First-principles data

Crystal	Case	Theory	Remark	Lower bound of log10 of the TiN(100)-to-SiO2 uptake-rate ratio at 150 °C	Lower bound of log10 of the TiN(100)-to-SiO2 uptake-rate ratio at 250 °C	Lower bound of log10 of the TiN(100)-to-SiO2 uptake-rate ratio at 350 °C	Upper limit of lg(R_TiN(100)/R_SiO2) at T = 150 °C	Upper limit of lg(R_TiN(100)/R_SiO2) at T = 250 °C	Upper limit of lg(R_TiN(100)/R_SiO2) at T = 350 °C
bare TiN(100) versus amorphous SiO2 with 4.1 OH per nm²	initial uptake of RuO4 after the inhibitor butylamine (100 Pa; a layer with a one-molecule gap in each cell wherever it stays), precursor at 10 Pa	transition-state theory on rev-vdW-DF2//r²SCAN+rVV10 (no better than guessing on published processes)	this method missed its lab check on sticking probabilities; first steps on ideal surfaces, not a film's selectivity; one patch of a glass that a learned potential made; the limits are for a further step that takes 1 s or no time; the slab has a lower form; this approach missed its lab check on selectivity; uptake on TiN(100) is rough	12.2	10.7	9.6	24.7	23.1	21.9